formula & space group & functional & density [g/cm³] & energy above competing phases [meV/atom] & cohesive energy [eV/atom] & states at Fermi level [per eV per atom] \\
\hline
RaZnBi2 & No. 139 & r2SCAN+rVV10 & 8.81 & 5 & 2.66 & 0.17 \\